When tetragonal titanium aluminide (#123) (L10 structure, in biaxial tension in (110), equal strains in the plane, free along its normal) is calculated with r2SCAN (remark: past the first instability in r2SCAN), the distance between the Ti-Ti neighbours that the load stretches most (at 6% biaxial strain) is 2.980 Å, the distance between the Ti-Ti neighbours that the load stretches most (at 8% biaxial strain) is 3.036 Å, the distance between the Ti-Ti neighbours that the load stretches most (at 10% biaxial strain) is 3.092 Å, the distance between the Ti-Ti neighbours that the load stretches most (at 12% biaxial strain) is 3.148 Å, the distance between the Ti-Ti neighbours that the load stretches most (at 14% biaxial strain) is 3.204 Å and the distance between the Ti-Ti neighbours that the load stretches most (at 16% biaxial strain) is 3.261 Å.